Crystal & Symmetry & System & Method & Result & expt. \\
\hline
BaNiCu2 & R3m & -2% (0001) biaxial strain & r²SCAN & density of states within about 0.2 eV of the Fermi level 0.562 states/eV per atom; mean Fermi velocity 4.818 10⁵ m/s; energy relative to the unstrained cell 10.19 meV/atom; mean in-plane stress, positive in tension -3.870 GPa & - \\
Pd3Au2Ga2 & C2/m & - & r²SCAN & volume 16.1 Å³ per atom & - \\
silver gallium sulfide (AgGaS2) & R-3m & strained +2.25% in shear between [11-20] and [1-100] & evGW0@r2SCAN & computed smallest direct gap 2.506 eV & unstrained AgGaS2 (I-42d): band gap = 2.73 eV (direct) \\
TaNbO5 & Cm & - & HSE & shortest distance from O to its first shell of neighbours 1.822 Å; longest distance from O to its first shell of neighbours 2.085 Å & - \\